BaO6PbTi2 (#38) | DFT-PBE (remark: doubtful) | hole mass (harmonic mean over directions) 0.931 m_e
Y3InGaN5 (R3m) | r2SCAN+rVV10 | hole mass (harmonic mean over directions) 0.676 m_e
O8Sn3Ti (#71) | DFT (LDA) | hole mass (harmonic mean over directions) 1.665 m_e
O4SiTi (#113) | DFT-PBEsol | hole mass (harmonic mean over directions) 1.814 m_e
Al2LaLuO6 (#44) | revTPSS (remark: doubtful) | hole mass (harmonic mean over directions) 0.958 m_e
AsCaIMg (#25) | DFT-PBEsol (remark: doubtful) | hole mass (harmonic mean over directions) 1.857 m_e
C5Si4Sn (#119) | PBEsol+D3 | hole mass (harmonic mean over directions) 0.532 m_e
HfO4Sn (#115) | vdW-DF-cx | hole mass (harmonic mean over directions) 1.742 m_e